## tetragonal ordered ThMg<sub>0.5</sub>Zn<sub>0.5</sub>AsN (space group #115), neutral nitrogen vacancy defect (v<sub>N</sub>), N-rich
r2SCAN results
defect formation energy: 4.07 eV

## cubic intermetallic Hf<sub>3</sub>Pt (space group #223), (110)-oriented surface
r2SCAN results
γ<sub>surf</sub>: 2.06 J/m^2

## monoclinic vanadium manganese silicide (V<sub>3</sub>Mn<sub>5</sub>Si<sub>16</sub>) (space group #12), (10-2)-oriented surface
r2SCAN results
γ<sub>surf</sub>: 1.64 J/m^2

## monoclinic Ba<sub>15</sub>V<sub>32</sub>Sb<sub>2</sub>O<sub>83</sub>(SeO<sub>3</sub>)<sub>15</sub> (space group #6)
r2SCAN results
magnetic moment: 0.00 μB per atom

## TaSe2S (space group P21/m)
r2SCAN results
ΔH<sub>f</sub>: -0.78 eV atom⁻¹

## tetragonal magnesium zinc fluoride (Mg<sub>2</sub>ZnF<sub>6</sub>) (space group #136)
r2SCAN results
atomic volume: 11.1 Å³ per atom

## AlZr3Ti5WO20 (space group P-1)
r2SCAN results
bulk modulus B: 188 GPa

## rhombohedral indium niobium selenide (In<sub>31</sub>NbSe<sub>32</sub>) (space group #160)
r2SCAN+rVV10 results
remark: the magnetic order is undecided
magnetic moment: 0.03 μB per atom